[HISS] interstitial O atom close to the interface between SiO₂ and 4H-SiC(11-20), distance to interface 1 = 0.6 Å, in a-SiO₂, CN(Si) = 2 at q = +2, CN(Si) = 2 at q = -2 (remark: one site in one model; a metastable level in HSE06; the defect moves or rebonds away from this site; the same calculation in HSE06 missed its lab check): transition level above valence band of 4H-SiC (+2/+1) = 1.38 eV, transition level above valence band of 4H-SiC (+1/0) = 1.19 eV